Computed values

Sn$_{3}$RuY$_{3}$Ge$_{2}$ (P-62m, hexagonal), +0.75% [1-100] uniaxial strain / HSE06 / volume: 22 Å³ per atom
SnPbTe$_{2}$ (P4/mmm, tetragonal) / r2SCAN / volume: 34 Å³ per atom
LaCdSrBaTe$_{4}$ (P2/m, monoclinic) / PBEsol (remark: doubtful: the average over energy may be far from the value at the Fermi level itself, and can even change the other way) / density of states within about 0.4 eV of the Fermi level: 0.451 states/eV per atom
AgCa$_{2}$LiCl$_{6}$ (R3, rhombohedral), ε$_{biax}$ = +1% in the (0001) plane / r2SCAN / energy relative to the unstrained cell: 0.631 meV/atom / mean in-plane stress, positive in tension: 0.433 GPa
SnIrS$_{4}$ (P2/m, monoclinic) / rVV10 / volume: 20 Å³ per atom
vanadium(IV) oxide(R), +1.5% [110] uniaxial strain, lateral dimensions fixed / LDA / net moment: 0.3 μB per atom
ScIn2Te4 (Imma) / SevenNet-l3i5 (machine-learned potential) (remark: without LO-TO splitting) / top optical phonon: 195 cm⁻¹
Pd$_{6}$CoFe (P4/mmm, tetragonal), ε$_{biax}$ = -2.25% in the (001) plane / PBEsol+SOC / net moment: 0.9 μB per atom
ReRbF$_{6}$ (Fm-3m, cubic) / PBEsol / spin polarisation near the Fermi level: 100 % / shear modulus (Hill average): 4.25 GPa / Young's modulus (Hill average): 11.58 GPa / elastic constant C11: 36.76 GPa / elastic constant C12: 2.86 GPa / elastic constant C44: 0.77 GPa
InGeP (P63mc) / PET-OMAD-S (machine-learned potential) / energy of formation: 0.0 eV per atom
ordered Ba$_{0.5}$Sr$_{0.5}$Si$_{2}$ (P6/mmm, hexagonal) / PET-OMat-S (machine-learned potential) / elastic constant C44: 37.32 GPa / Poisson's ratio (Hill average): 0.375
In4NP2As (I-42m) / optPBE-vdW (remark: doubtful: it includes the strain energy of another functional's geometry) / energy relative to the Pmm2 order with 29% unlike pairs: -22.81 meV/atom